Formula	Symmetry	Theory	Electronic permittivity behind the polarons
K2Sc2Se3S	Pm	perturbation theory for the dielectric response (r2SCAN)	5.67